Computed values

Q: What does r2SCAN+rVV10 give for Bi₆Se₅Te [P3m1, No. 156] (remark: doubtful: it includes the strain energy of another functional's geometry)?
A: The ΔEf is -0.33 eV atom⁻¹.

Task: estimate the PBEsol result for Al₃As₂Ga₂P₃ [R3m, No. 160].
Answer: ΔEf -0.45 eV atom⁻¹

Task: estimate the LDA result for MoReS₈W₂ [Pmm2, No. 25] (remark: doubtful: it includes the strain energy of another functional's geometry).
Answer: ΔEf -0.91 eV atom⁻¹

Q: What does PBE give for BrNi₂P [P3m1, No. 156]?
A: The ΔEf is 0.01 eV atom⁻¹.

Q: What does PET-OMat-S (machine-learned potential) give for Co₂NiPt₃ [P3̄m1, No. 164]?
A: The ΔEf is 0.04 eV atom⁻¹.

Task: estimate the r²SCAN result for AlPSr [P4/nmm, No. 129].
Answer: ΔEf -0.75 eV atom⁻¹

Q: What does r²SCAN give for CdSe₃Zn₂ [Cmc2₁, No. 36]?
A: The ΔEf is -0.81 eV atom⁻¹.

Task: estimate the PET-OMat-S (machine-learned potential) result for HfN₅Ti₄ [I4/m, No. 87].
Answer: ΔEf -1.78 eV atom⁻¹

Task: estimate the MACE-MPA-0 (machine-learned potential) result for NbO₄Tl [Cmmm, No. 65].
Answer: ΔEf -1.87 eV atom⁻¹

Task: estimate the SevenNet-l3i5 (machine-learned potential) result for In2GaAlSb4 [R3m].
Answer: ΔEf -0.12 eV atom⁻¹

Q: What does LDA give for ReS₈TaW₂ [P6̄m2, No. 187] (remark: doubtful: it includes the strain energy of another functional's geometry)?
A: The ΔEf is -0.92 eV atom⁻¹.

Q: What does PET-OMAD-S (machine-learned potential) give for half-Heusler LiInGe [F-43m]?
A: The ΔEf is -0.26 eV atom⁻¹.